Simulation summary

the second transition state in the aqueous cleavage of the Zn-O bond of Zn(OH)(H2O)2-OSn(OH)3 (a cluster model of an oxide of In, Ga, Zn or Sn, such as IGZO or ITO) by F⁻, 3 further explicit waters, etchant at 1 mol/L, a path on which the metal first binds the new group; at this point: Zn-O breaks | B3LYP-D4/C-PCM | Zn-O distance (bond to the leaving group): 2.615 Å | magnitude of the imaginary frequency: 97 cm-1